MoTl2RbBr6 (space group P2_1/c, no. 14) was studied in r²SCAN+U+rVV10, where its mean Bader charge on rubidium atoms equals 0.85 e, its mean Bader charge on thallium atoms equals 0.69 e, its mean Bader charge on molybdenum atoms equals 1.56 e and its mean Bader charge on bromine atoms equals -0.63 e.
AlPdCoHf (space group F-43m, no. 216) was studied in r2SCAN, where its DOS at EF equals 0.35 per eV per atom.
Cu3Mn (space group I4/mmm, no. 139) was studied in r2SCAN, where its Drude plasma frequency equals 6.93 eV, its √⟨v_F²⟩ equals 8.52 ×10⁵ m/s, its resistivity–mean free path product (ρλ) equals 9.49 ×10⁻¹⁶ Ω m², its smallest principal plasma frequency equals 6.93 eV, its highest plasma frequency ωp in any direction equals 6.93 eV and its resistivity–mean free path product along the best axis equals 8.99 ×10⁻¹⁶ Ω m².
Within r2SCAN, Na4Ru(NO2)6·H2O (space group C2/c, no. 15) is found to have a r2SCAN band gap before spin-orbit correction of 2.59 eV.
Pu3CaK2O12 (space group C2/m, no. 12) was studied in r2SCAN, where its average volume per atom equals 16.0 Å3/atom.
Within r2SCAN, Zn5Cu4La2 (space group Fmmm, no. 69) is found to have a mean Bader charge on lanthanum atoms of 1.44 e, a mean Bader charge on copper atoms of -0.47 e and a mean Bader charge on zinc atoms of -0.20 e.
PaPm2Rb2S6 (space group C2/m, no. 12) was studied in r²SCAN+rVV10 shifted to the HSE06 gap, where its n∞ equals 2.12, its high-frequency dielectric constant ε∞ equals 4.48, its refractive index at 589 nm equals 2.40, its optical anisotropy Δn in the long-wavelength limit equals 0.192, its birefringence at a wavelength of 589 nm equals 0.619 and its E_onset (direct absorption, α = 1/μm) equals 1.94 eV.
Mg5Au6 (space group Immm) was studied in r2SCAN, where its CIELAB lightness L* equals 93, its a* (CIELAB colour) equals 0.00, its CIE b* equals 0.00 and its metric chroma C*ab equals 0.00.
AgCs2AsI6 (space group Fm-3m, no. 225) was studied in r²SCAN+rVV10, where its average Bader volume of Cs equals 40.4 Å³, its average Bader volume of Ag equals 19.7 Å³, its average Bader volume of As equals 18.6 Å³ and its average Bader volume of I equals 45.8 Å³.
AuPd3La4 (space group Pmm2, no. 25) was studied in r2SCAN, where its mean Bader charge on lanthanum atoms equals 1.41 e, its mean Bader charge on palladium atoms equals -1.38 e and its mean Bader charge on gold atoms equals -1.49 e.
CeLa2Cs3S6 (space group C2/m, no. 12) was studied in HSE06, where its computed band-gap energy equals 2.90 eV.
Within r²SCAN+U, Pu3NaRb2O12 (space group R-3m, no. 166) is found to have a formation enthalpy of -2.28 eV/atom.
Within r2SCAN, AlIn2Pd4La (space group R-3m, no. 166) is found to have a bulk modulus of 102 GPa.
Co4HfB (space group P6/mmm, no. 191) was studied in r2SCAN, where its computed E_gap with SO coupling equals 0.00 eV.
Bi2AgO4 (space group P4/ncc, no. 130) was studied in r2SCAN, where its average Bader volume of Ag equals 15.4 Å³, its average Bader volume of Bi equals 23.1 Å³ and its average Bader volume of O equals 14.1 Å³.
Within r2SCAN, IrSc6As2 (space group P-62m, no. 189) is found to have a ratio of absorption cross-section to particle volume for a small sphere suspended in water at wavelengths of 400 to 700 nm of 17 μm²/μm³ and a ratio of absorption cross-section to particle volume for a small sphere suspended in water at wavelengths of 700 to 1350 nm of 5.6 μm²/μm³.